First-principles data

Task: estimate the PET-MAD-S 1.6 (machine-learned potential) result for CuZnAs (space group #164).
Answer: incompressibility 87 GPa